crystal  symmetry  theory  atomic volume [A^3/atom]
Ba2Cu2ThTe5  Cm  r2SCAN+rVV10  30.5